Computed values

DFT (r2SCAN) run on Na2MgZrSe4 (P2/m), +1% biaxial strain in the (010) plane, other dimensions held finished: mean nearest-neighbour distance = 2.784 Å, shortest Se nearest-neighbour distance = 2.700 Å, maximum first-shell Se–neighbour separation r_max = 3.063 Å
DFT (PBEsol) run on ZnSbAs2 (#8), cell parameters taken from SnSbAs2 finished: mean nearest-neighbour distance = 2.536 Å, average distance from the Zn site to its 5 nearest neighbors = 2.822 Å
DFT (r2SCAN) run on InGa3As3N (#6), +3.6% strain along [001], no Poisson relaxation finished: mean nearest-neighbour distance = 2.252 Å, shortest N nearest-neighbour distance = 1.980 Å, maximum first-shell N–neighbour separation r_max = 1.992 Å
DFT (r2SCAN) run on Pb3ZnSe4 (#121), cell parameters taken from Hg3ZnSe4 finished: mean nearest-neighbour distance = 2.462 Å, average distance from the Pb site to its 4 nearest neighbors = 2.745 Å